Within HSEsol, monoclinic KCu2S3 [#14] is found to have a magnetic moment of 0.00 μB per atom.